DFT results

[r²SCAN] amorphous InGaZnO4, O atom (neighbours Ga at 1.82 Å (which has 3 O), Ga at 1.84 Å (4 O), Zn at 1.99 Å (4 O); 3.09 Å from the defect) at an O vacancy (charge +1; the missing O was bonded to 1 In, 1 Ga and 2 Zn; nearest metals Ga at 1.9 Å, Zn at 2.0 Å, In at 2.5 Å, Zn at 2.6 Å and Zn at 3.3 Å) (remark: a learned potential made the glass; it may ionize in a larger cell; this form is never the stable one in HSE06): s-projected atomic spin population (PAW sphere) = 0.004 electrons, p-orbital spin population in the atom's PAW sphere = 0.032 electrons
[r²SCAN] a-Ga₂O₃, Ga atom (neighbours O at 1.85, 1.88 and 1.93 Å; H at 2.05 Å; nearest metal Ga at 3.09 Å; 1.83 Å from the defect) with the most spin in its sphere at an O vacancy holding one H (charge 0; as H on metal; the missing O was bonded to 3 Ga; nearest metals Ga at 1.8 Å, Ga at 2.2 Å, Ga at 2.2 Å, Ga at 3.0 Å and Ga at 3.2 Å) (remark: a learned potential made the glass; this form is never the stable one in HSE06): s-projected atomic spin population (PAW sphere) = 0.201 electrons, p-orbital spin population in the atom's PAW sphere = 0.116 electrons, d-orbital spin population in the atom's PAW sphere = -0.005 electrons
[LAK on r2SCAN geometries] amorphous In-Ga-Zn oxide (In:Ga:Zn = 1:1:2), In atom (neighbours O at 2.12, 2.13, 2.17, 2.27 and 2.34 Å; nearest metal Ga at 3.02 Å; 2.17 Å from the defect) with the most spin in its sphere at an O vacancy (charge +1; the missing O was bonded to 2 In and 2 Zn; nearest metals Zn at 1.8 Å, In at 2.2 Å, In at 2.5 Å, Zn at 2.6 Å and Ga at 3.3 Å) (remark: a learned potential made the glass; this form is never the stable one in HSE06): s-projected atomic spin population (PAW sphere) = 0.041 electrons, p-orbital spin population in the atom's PAW sphere = 0.042 electrons, d-orbital spin population in the atom's PAW sphere = 0.011 electrons
[HSE06 on r2SCAN geometries] amorphous Ga-Zn oxide (Ga:Zn = 5:1), Zn atom (neighbours O at 1.97, 1.97, 2.01 and 2.13 Å; H at 1.83 Å; nearest metal Ga at 2.85 Å; 1.83 Å from the defect) at interstitial H (charge 0; as H on metal; nearest metals Zn at 1.8 Å, Zn at 2.3 Å, Ga at 2.5 Å, Ga at 2.9 Å and Ga at 3.1 Å) (remark: a learned potential made the glass; this form is never the stable one in HSE06): s-projected atomic spin population (PAW sphere) = -0.006 electrons, p-orbital spin population in the atom's PAW sphere = 0.007 electrons, d-orbital spin population in the atom's PAW sphere = 0.043 electrons
[HSE06 on r2SCAN geometries] amorphous Ga-Zn-O with Ga:Zn = 1:1, O atom (neighbours Ga at 1.82 Å (which has 4 O), Ga at 1.84 Å (3 O), Zn at 2.03 Å (4 O); 2.61 Å from the defect) at an O vacancy (charge +1; the missing O was bonded to 2 Ga and 1 Zn; nearest metals Zn at 1.5 Å, Ga at 1.8 Å, Ga at 3.0 Å, Ga at 3.1 Å and Ga at 3.3 Å) (remark: a learned potential made the glass; this form is never the stable one in HSE06): s-projected atomic spin population (PAW sphere) = 0.006 electrons, p-orbital spin population in the atom's PAW sphere = 0.066 electrons
[HSE06 on r2SCAN geometries] amorphous multicomponent oxide with In, Ga and Zn cations in a mole ratio of 1:3:2, In atom (neighbours O at 2.10, 2.12, 2.15, 2.17, 2.25 and 2.32 Å; nearest metal Ga at 2.91 Å; 5.04 Å from the defect) at an O vacancy (charge +1; the missing O was bonded to 1 In, 1 Ga and 1 Zn; nearest metals Zn at 1.7 Å, Ga at 1.9 Å, In at 2.6 Å, Ga at 3.0 Å and Ga at 3.0 Å) (remark: a learned potential made the glass; this form is never the stable one in HSE06): s-projected atomic spin population (PAW sphere) = 0.002 electrons, p-orbital spin population in the atom's PAW sphere = 0.002 electrons, d-orbital spin population in the atom's PAW sphere = 0.001 electrons
[HSE06 on r2SCAN geometries] amorphous In-Ga-O with In:Ga = 1:5, H atom (neighbours Ga at 1.88 Å (which has 3 O), In at 2.38 Å (5 O); nearest O at 2.54 and 2.55 Å; H at 0.936 Å) at an O vacancy holding two H (charge +1; as H2; the missing O was bonded to 1 In and 2 Ga; nearest metals Ga at 1.9 Å, Ga at 2.2 Å, In at 2.4 Å, Ga at 3.3 Å and Ga at 3.6 Å) (remark: a learned potential made the glass; this form is never the stable one in HSE06): s-projected atomic spin population (PAW sphere) = 0.070 electrons
[r²SCAN] amorphous multicomponent oxide with In, Ga and Zn cations in a mole ratio of 2:1:1, In atom (neighbours O at 2.10, 2.12, 2.15, 2.30 and 2.44 Å; nearest metal Ga at 3.16 Å; 4.57 Å from the defect) at an O vacancy (charge +1; the missing O was bonded to 1 In, 1 Ga and 1 Zn; nearest metals Ga at 1.7 Å, In at 1.9 Å, Zn at 2.0 Å, Ga at 3.2 Å and Zn at 3.5 Å) (remark: a learned potential made the glass; this form is never the stable one in HSE06): s-projected atomic spin population (PAW sphere) = 0.005 electrons, p-orbital spin population in the atom's PAW sphere = 0.005 electrons, d-orbital spin population in the atom's PAW sphere = 0.002 electrons
[r²SCAN] amorphous multicomponent oxide with In, Ga and Zn cations in a mole ratio of 5:1:6, Zn atom (neighbours O at 1.89, 1.89 and 1.92 Å; H at 1.77 Å; nearest metal Zn at 2.79 Å; 1.77 Å from the defect) at interstitial H (charge 0; as H on metal; nearest metals Zn at 1.8 Å, Zn at 1.8 Å, Zn at 1.8 Å, In at 2.9 Å and Zn at 3.3 Å) (remark: a learned potential made the glass; the structure isn't a minimum in HSE06; this form is never the stable one in HSE06): s-projected atomic spin population (PAW sphere) = -0.005 electrons, p-orbital spin population in the atom's PAW sphere = 0.011 electrons, d-orbital spin population in the atom's PAW sphere = 0.044 electrons